DFT results

Al9Cu2Pt4 (P3m1, No. 156), Hg at the Al position (site 6 of 9), on 1 of 27 sublattice sites | OFR2 (remark: doubtful: it includes the strain energy of another functional's geometry) | substitutional energy: 1.08 eV
wurtz-stannite Ag2CdGeS4, Se at the S position (site 2 of 3), on 1 of 16 sublattice sites | r²SCAN | substitutional energy: 0.24 eV
luzonite AsCu3S4, Mn at the As position, on 1 of 5 sublattice sites | LDA (remark: doubtful: it includes the strain energy of another functional's geometry) | substitutional energy: -1.09 eV
Nd2Ru2O7 (I41/amd), N substituting for O (next to 4 Nd), 1 in 28 | GGA-PBEsol | substitutional energy: 3.97 eV
ScTe2 (C2/m, No. 12), In at the Sc position, on 1 of 10 sublattice sites | r²SCAN (remark: doubtful: the cells may differ in a second way, such as a distortion that only some of them made, so their differences needn't come from the stated change) | substitutional energy: 3.06 eV
FeRh2Pt9 (P4/mmm), Ru substituting for Fe, 1 in 4 | GGA-PBEsol (remark: doubtful) | substitutional energy: 0.99 eV
Al3As2B3P4 (Cm, No. 8), In at the B position (next to 1 As and 3 P), on 1 of 6 sublattice sites | LDA (remark: doubtful: it includes the strain energy of another functional's geometry) | substitutional energy: -0.38 eV
Y3Si4 (Cmcm), Ge substituting for Si (next to 2 Si), 1 in 16 | r²SCAN (remark: doubtful: it includes the strain energy of another functional's geometry) | substitutional energy: -0.11 eV
ε-Al8Fe5, Ni at the Al position (11-fold site), on 1 of 16 sublattice sites | SevenNet-l3i5 (machine-learned potential) | substitutional energy: -0.06 eV
α-ThSi2-type Ge2La, As at the Ge position, on 1 of 20 sublattice sites | GAM (remark: doubtful: it includes the strain energy of another functional's geometry) | substitutional energy: -0.08 eV
Mo2S4V (P-1, No. 2), W at the Mo position, on 1 of 8 sublattice sites | GGA-PBEsol | substitutional energy: 0.41 eV
AlBaSnZn2 (I4mm, No. 107), Ga at the Al position, on 1 of 5 sublattice sites | GGA-PBEsol | substitutional energy: -0.30 eV
Nb2PdSe6 (C2/m, No. 12), Sb at the Se position (site 2 of 3), on 1 of 30 sublattice sites | rVV10 | substitutional energy: 1.43 eV
cubic BaO3Zr, Cs at the Ba position, on 1 of 8 sublattice sites | r²SCAN | substitutional energy: 5.22 eV
TiPt6Ga (P4/mmm), Fe substituting for Pt (next to 2 Ga, 8 Pt and 2 Ti), 1 in 24 | PET-OMat-S (machine-learned potential) | substitutional energy: 0.58 eV
B2Ta3 (P4/mbm, No. 127), S at the B position, on 1 of 12 sublattice sites | GGA-PBEsol | substitutional energy: 0.58 eV
L12-ordered Au3Cu, Cd at the Au position, on 1 of 24 sublattice sites | AM05 (remark: doubtful: it includes the strain energy of another functional's geometry) | substitutional energy: -0.33 eV
Mn4NbTi3 (Pmmm, No. 47), Ta at the Ti position (14-fold site), on 1 of 12 sublattice sites | GGA-PBEsol | substitutional energy: -0.05 eV
Cd3ClI2Sb (Pm, No. 6), Se at the I position (2-fold site), on 1 of 8 sublattice sites | HSE (remark: doubtful) | substitutional energy: 1.38 eV
Ca4IrO6 (R-3c, No. 167), Rh at the Ir position, on 1 of 4 sublattice sites | r²SCAN | substitutional energy: -0.47 eV
YZn9Zr2 (C2/m, No. 12), Sc at the Zr position, on 1 of 6 sublattice sites | r2SCAN+SOC (remark: doubtful: it includes the strain energy of another functional's geometry) | substitutional energy: -0.08 eV
CrFeIr2 (Pmm2, No. 25), Mn at the Cr position, on 1 of 8 sublattice sites | r²SCAN (remark: doubtful: the cells may be in different spin or electronic states, so their differences needn't come from the stated change) | substitutional energy: -6.53 eV
O2Si (P2_12_12_1, No. 19), Li at the Si position (site 1 of 2), on 1 of 8 sublattice sites | LDA (remark: doubtful: it includes the strain energy of another functional's geometry) | substitutional energy: 11.22 eV
NaH3N2C2O3 (P2_1/m, No. 11), F at the O position (site 1 of 3), on 1 of 12 sublattice sites | GGA-PBEsol | substitutional energy: 0.10 eV